H at the Ru(0001)/TiN(111) coincidence interface with N-terminated TiN, ground-state interstitial site, one solute per 1.01 nm² of interface, 16:13 surface-cell match, rotation angle 13.9°, TiN under 0.3% and 0.3% in-plane strain by DFT-r2SCAN (remark: not checked against measurements; an idealized interface, with no sites tried inside the TiN) => segregation energy relative to an interstitial site in bulk Ru (negative = favorable segregation) 0.03 eV